First-principles data

r2SCAN+rVV10 predicts that a surface Mo atom (bonded to 10 Mo, and to O of the adsorbate; 0.1 Å above the adsorbate-free surface's top heavy atom; one of 3 alike) beside reacted MoO2Cl2 (split into ClMo (on Mo), 2 × O (on Mo) and Cl (on Mo)) on bare Mo(110) (coverage 0.89 per nm²) (remark: other products may be lower) has a Mo-Mo bond length (min) of 2.60 Å, a d$_{max}$(Mo–Mo) of 3.19 Å and a length of the Mo-O bond to the adsorbed species of 2.15 Å. r2SCAN on r2SCAN+rVV10 geometries predicts that a surface Ir atom (bonded to 9 Ir, and to Hf of the adsorbate; level with the adsorbate-free surface's top heavy atom; one of 2 alike) beside intact adsorbed Hf(NMe2)4 on bare Ir(111) (coverage 0.98 per nm²) has a Bader charge on Ir in the ground state of -0.31 e and a Bader charge on Ir in the core-hole state, including the charge of the hole of -0.44 e. ωB97M-V without VV10//ωB97X-D3(BJ) predicts that gaseous Sb4 (name: tetraantimony) has a dipole moment μ of 0.00 D. r2SCAN gives WSi$_2$ (tungsten disilicide) (I4/mmm, No. 139) (C11b phase, under uniaxial tensile stress along [101]) an ε$_{trans}$ (⊥ load, ⊥ [010]) at ε$_{axial}$ = +1% of -0.1 %, an ε$_{trans}$ (⊥ load, ⊥ [010]) at ε$_{axial}$ = +2.5% of -0.3 %, an ε$_{trans}$ (⊥ load, ⊥ [010]) at ε$_{axial}$ = +5% of -0.6 %, an ε$_{trans}$ (⊥ load, ⊥ [010]) at ε$_{axial}$ = +7.5% of -0.9 % and an ε$_{trans}$ (⊥ load, ⊥ [010]) at ε$_{axial}$ = +10% of -1.2 %. r2SCAN predicts that the fcc Cu(111) / fcc Ir(111) junction (the lowest in energy of 3 small samples, listed from the bottom up, matched at 13:12 surface cells, strained by up to 1.7%, each crystal's close-packed rows turned from the last one's by 16°, with about 50% of the atoms exchanged at random between the two interfacial planes) (remark: the mixing is imposed, and needn't be stable) has a minimum Cu-Ir distance between the bottom Cu layer and the top Ir layer of 2.42 Å. r2SCAN + Boltzmann transport with a constant relaxation time predicts that CaNiIn2 (Cmcm) (r2SCAN structure, axes a < c < b) (remark: this method missed its lab check on Hall coefficients for a constant mean free path; a component's sign depends on the scattering that is assumed) has an ordinary low-field Hall coefficient R$_H$ for B ∥ a at 295 K (negative for electrons) of 0.875 ×10⁻¹⁰ m³/C, a 295 K ordinary Hall coeff. (low field, B along b, − for electrons, + for holes) of 3.08 ×10⁻¹⁰ m³/C, a 295 K low-field ordinary Hall coefficient (B along c, electrons negative, holes positive) of 0.064 ×10⁻¹⁰ m³/C and a direction-averaged ordinary low-field Hall coefficient R$_H$ at 295 K (negative for electrons) of 1.34 ×10⁻¹⁰ m³/C. optB88-vdW//rev-vdW-DF2 gives N atom transfer from adsorbed CH$_3$C(CH$_2$)(CH$_3$)N to the Si-terminated (112) surface of tetragonal MoSi$_2$, leaving CH$_3$C(CH$_2$)CH$_3$* (remark: the same calculation in rev-vdW-DF2 missed its lab check; the surface itself rearranges) an E$_{TS}$ − E$_{IS}$, with the adsorbed reactant as initial state of 0.74 eV. r2SCAN+rVV10 predicts that Zn-doped polar orthorhombic ZrO$_2$ (Pca2₁) with Zn on 3.12% of cation sites and charge-compensating vacancies on 1.56% of O sites ((111) layer biaxially strained by 0%, one Zr$_{31}$ZnO$_{63}$ quasirandom cell, no configurational averaging) has a ρ of 5.962 g/cm^3 and an effective phonon frequency of the polar modes of 301 1/cm. HSE06 predicts that interstitial nitrogen within the layer of free-standing single-layer 1T-SnSe$_2$ (remark: the same atoms are lower as another defect; such values missed their lab check) has an E(1+/0) - E$_{VBM}$ of 0.51 eV, an E$_{CBM}$ - E(1+/0) of 1.01 eV, a vacuum-aligned ε(+1/0) of -6.06 eV, an E(0/1-) - E$_{VBM}$ of 1.04 eV, an E$_{CBM}$ - E(0/1-) of 0.48 eV and a vacuum-aligned ε(0/-1) of -5.54 eV. HSE06 gives Be-doped polar orthorhombic Hf$_{0.5}$Zr$_{0.5}$O$_2$ (Pca2₁) with Be on 3.12% of cation sites and charge-compensating vacancies on 1.56% of O sites (unstressed, one Zr$_{16}$Hf$_{15}$BeO$_{63}$ special quasi-random structure, single-domain, long axis labelled 1, positive 3 along the polarization relative to the fluorite parent phase) (remark: not checked against measurements) an elastic stiffness coefficient c11 (Voigt notation) of 344 GPa, an elastic stiffness coefficient c22 (Voigt notation) of 395 GPa, an elastic stiffness coefficient c33 (Voigt notation) of 387 GPa, an elastic stiffness coefficient c23 (Voigt notation) of 126 GPa, an elastic stiffness coefficient c13 (Voigt notation) of 98 GPa and an elastic stiffness coefficient c12 (Voigt notation) of 132 GPa. transition-state theory on r2SCAN+rVV10 predicts that the reaction O-H* + MoCl5 → O-MoCl4* + HCl on fully OH-covered 4H-SiC(0001) with one OH on each top Si site (supercell area 0.98 nm², p$_{gas}$ = 10 Pa) (remark: this method missed its lab check on sticking probabilities; a higher saddle may lie on the way; on the hexagonally stacked one of this polytype's two terraces) has a log10 of the site-normalised net rate (s⁻¹) at 150 °C, parallel reactions not considered of -4.7, a log10 of the site-normalised net rate (s⁻¹) at 250 °C, parallel reactions not considered of -4.3, a log10 of the site-normalised net rate (s⁻¹) at 350 °C, parallel reactions not considered of -4.0 and a log10 of the site-normalised net rate (s⁻¹) at 450 °C, parallel reactions not considered of -3.7. ωB97X-D3(BJ) predicts that the reactant complex of the gas-phase abstraction Pt(CH3)2(cod) + Cl → Pt(cyclo[CH2CH2CHCHCH2CHCHCH])(CH3)2 + HCl (doublet; cod: 1,5-cyclooctadiene) has a C–H distance (bond broken in the reaction) of 1.10 Å, a bond order (Mayer) of the C–H bond broken on going from reactants to products of 0.92, a Cl–H separation for the bond created by the reaction of 2.73 Å and a Mayer bond index of the Cl-H bond that the reaction creates of 0.00. r2SCAN+rVV10 gives a surface O atom (bonded to H and 2 Zn; accepting an H bond from O; 0.2 Å above the adsorbate-free surface's top heavy atom) beside reacted acetic acid (split into C2H3O2 (on Zn) and H (on O)) on hydroxylated w-ZnO(0001) with a bridging OH coverage of 5.6 nm⁻² (at a coverage of 0.92/nm²) (remark: the slab has an unscreened polarization field; other products may be lower) an internuclear distance of the oxygen-hydrogen bond of 0.96 Å, a min. O-Zn bond distance of 2.08 Å, an O-Zn bond length (max) of 2.12 Å and a H-bond distance as acceptor, measured to the H on the donor O of 1.84 Å. r2SCAN+rVV10 gives Rh_5 on clean NiAl(110) (best structure from the search, no reaction with the substrate) (remark: this method missed its lab check) a cluster binding energy per atom vs. separated adatoms on the surface (positive = bound) of 0.41 eV, an energy per metal atom referenced to the bulk phase of the metal of 0.78 eV, an E$_b$ = (E$_{slab}$ + n E$_{atom}$ − E$_{cluster}$/slab)/n of 5.01 eV and a fragmentation energy, N → 3 + 2 atoms, both fragments adsorbed of 0.75 eV. a collision-limit estimate on r2SCAN-D4//PBE0-D3(BJ) gives the gas-phase reaction PMe2Et → PMe2 + Et (remark: not checked against measurements) a log10 of the upper-bound first-order rate constant (s⁻¹) in the high-pressure limit at 200 °C of -9.7, a log10 of the upper-bound first-order rate constant (s⁻¹) in the high-pressure limit at 300 °C of -4.6 and a log10 of the upper-bound first-order rate constant (s⁻¹) in the high-pressure limit at 400 °C of -1.0. HSE06 gives Pd5SnSi (P4/mmm) (r2SCAN structure) a ballistic-limit conductance per cross-sectional area, current crossing the (001) plane of 0.273 ×10¹⁵ S/m², a ballistic-limit conductance per cross-sectional area, current crossing the (100) plane of 0.256 ×10¹⁵ S/m², a ballistic-limit conductance per cross-sectional area, current crossing the (110) plane of 0.268 ×10¹⁵ S/m², a ballistic-limit conductance per cross-sectional area, current crossing the (101) plane of 0.259 ×10¹⁵ S/m² and a ballistic-limit conductance per cross-sectional area, current crossing the (111) plane of 0.261 ×10¹⁵ S/m². r2SCAN-D4//ωB97X-D3(BJ) gives the gas-phase ion-pair formation e⁻ + SnH2Ph → SnH2⁺ (as loosely held pieces) + Ph⁻ + e⁻ (remark: not checked against measurements) a thermodynamic energy threshold E$_{thr}$ at 0 K of 9.07 eV. ωB97M-V/SMD//B3LYP-D4 with no outer waters predicts that [RuOF$_4$(HF)](aq) (distorted octahedral, triplet) has a Ru–F Wiberg bond index (min) of 0.57, a max Wiberg BO for Ru–F bonds of 0.65, a Wiberg bond order from Ru to HF of 0.09 and a Wiberg index of the ruthenium–oxo bond of 1.87. r2SCAN+rVV10 on rev-vdW-DF2 geometries gives an ordered monolayer of the carboxylic acid C5H10O2 (R-COOH → RCOO* + ½ H2, R = butyl) on bare (111)-oriented gold surface (remark: not checked against measurements; without the herringbone reconstruction; a small difference, which magnifies errors) a reaction energy per additional molecule as coverage goes from 3.92 to 4.58 nm⁻² (negative if favourable) of 0.4 eV and a reaction energy per additional molecule as coverage goes from 4.58 to 5.49 nm⁻² (negative if favourable) of -0.6 eV. ωB97M-V/C-PCM//B3LYP-D4 gives the oxidation of the SiGe model compound Ge(SiH$_3$)F$_2$–H at the Ge–H bond with HO$_2$⁻ in aqueous solution (reactants plus 3 explicit H2O, etchant conc. 1 M, multistep oxidative route) (remark: this method missed its lab check; no saddle was found, so a constrained structure stands in for it) a ΔG of TS1 for Ge-O bond formation at 25 °C with respect to the separate reactants of 12.5 kJ/mol. scalar-relativistic LDA gives an isolated pair of neutral Ga and Au atoms (lowest electronic state found, relative to the separate atoms) (remark: not checked against measurements) a V(r = 0.8 Å) of 501.4 eV, a V(r = 0.9 Å) of 307.4 eV, a V(r = 1 Å) of 192.5 eV, a V(r = 1.1 Å) of 121.1 eV, a V(r = 1.2 Å) of 75.22 eV and a V(r = 1.3 Å) of 45.96 eV. PBE0-D3(BJ)//ωB97X-D3(BJ) predicts that the gas-phase dissociative electron attachment e⁻ + ZnHMe → ZnMe + H⁻ (remark: not checked against measurements) has a thermodynamic energy threshold E$_{thr}$ at 0 K of 2.64 eV. ωB97M-V/SMD//B3LYP-D4 predicts that Si–N bond cleavage in Si(NHSiH$_3$)(NH$_2$)$_2$-NH$_2$ (silicon nitride cluster model) via acid hydrolysis with aqueous H$_3$O⁺ (associative attack at 1 molar etchant, with 3 more water molecules included explicitly) (remark: this method missed its lab check; ωB97M-V's Si-N barriers are far below those from measured etch rates) has a maximum Gibbs energy rise from the reactants or any minimum to a later transition state at 25 °C of 25.0 kJ/mol and a log₁₀(k$_{TST}$/s⁻¹) per bond (25 °C, [etchant] = 1 M) of 8.4. PBE0-D3(BJ)/SMD//B3LYP-D4 predicts that the reaction of Hf(NH$_2$)$_3$(NHHf(NH$_2$)$_3$) with HCl in water to yield HfCl(NH$_2$)$_3$ and Hf(NH$_2$)$_4$ (un-ionized molecules at 1 M in pure water, without explicit solvation) (remark: checked against only a few measurements) has a reaction free energy at 25 °C of -112.4 kJ/mol. transition-state theory on optB88-vdW//r2SCAN+rVV10 predicts that HfCl4 adsorbed on a full inhibitor layer of acetic acid (bound by AcOH → C2H3O2* + H*; 3.2 per nm²), less one molecule per cell, on bare C54 TiSi$_2$(001) surface (supercell area 1.57 nm², p$_{gas}$ = 10 Pa) (remark: not checked against measurements; the slab has a lower form; with estimated vibrations) has a lg θ$_{eq}$ for molecular adsorption at 250 °C, with no reactions considered of 0.0. PBEsol predicts that $\mathrm{Ni_{Al}}$ in Al$_3$Ti (titanium trialuminide) (I4/mmm, No. 139) (2b sublattice of Al, Strukturbericht D0_22) (remark: not checked against measurements; it's magnetic in only some functionals) has a defect formation energy relative to the lowest-energy Ni site at the Al-rich limit where a native defect becomes spontaneous of 2.07 eV, a defect formation energy relative to the lowest-energy Ni site at the Ti-rich limit where a native defect becomes spontaneous of 0.66 eV and a defect formation energy relative to the lowest-energy Ni site, with chemical potentials halfway between their extremes of 0.83 eV. LAK gives an O vacancy in a stack of monoclinic HfO2(010) between Pt(111) electrodes (2.1 Å from the electrode's outer plane at interface 2, at a site bonded to 3 Hf + 1 Pt, 9.4×10¹³ per cm²) (remark: one site in one model; run without spin; only its sign was checked against measurements) a ΔΦ$_e$, positive for increasing effective work function of -0.34 eV. ωB97X-D3(BJ) gives the transition state of the gas-phase oxidative addition Rh(CH2CHCH2)(CO)2 + CH3CH2I → Rh(CH2CHCH2)(C2H5)I(CO)2 (singlet path) a breaking carbon–iodine bond distance of 2.56 Å, a Mayer bond order for the C-I bond being cleaved of 0.60, a bond-forming Rh···C distance of 2.63 Å, a Rh–C Mayer bond order (forming bond) of 0.33, a bond-forming Rh···I distance of 2.76 Å and a Rh–I Mayer bond order (forming bond) of 0.56. r2SCAN predicts that an O atom (bonded to 4 In; 2.91 Å from the defect) at an O vacancy holding two H (charge +2; as one H on metal and a hydroxyl; the missing O was bonded to 2 In and 2 Ga; nearest metals Ga at 2.0 Å, In at 2.2 Å, Ga at 2.2 Å, In at 2.7 Å and Ga at 3.4 Å) in amorphous indium gallium oxide with an atomic In:Ga ratio of 3:1 (remark: such values missed their lab check; a learned potential made the glass) has a ¹⁷O quadrupole coupling C_Q (eQV_zz/h) of 1.22 MHz and a quadrupolar asymmetry of 0.87. HSE06 on r2SCAN geometries gives an O atom (bonded to 2 In, 1 Ga and 1 Zn at 2.08 to 2.33 Å) in InGaZnO$_4$ (amorphous, low density, 5.24 g/cm³) (undefected host, quenched structure no. 1) (remark: such values missed their lab check; a learned potential made the glass) a ¹⁷O quadrupole coupling C_Q (eQV_zz/h) of -3.33 MHz. RPBE predicts that Au_4 on clean TaC(100) (not reacted with the substrate) (remark: the same calculation in r2SCAN+rVV10 missed its lab check; a larger cell may hold a lower, longer shape) has an energy of the heaped or upright form less the flat-lying form of 0.68 eV. PBEsol gives TiO$_2$ crystallized in the anatase phase (space group I41/amd, zero stress, ideal anatase axes with a ≤ b) (remark: the same calculation in PBEsol on the r2SCAN+rVV10 structure missed its lab check) an electronic contribution to the permittivity along a of 6.86, a clamped-ion permittivity along the b axis of 6.86 and a high-frequency dielectric constant along c of 6.27.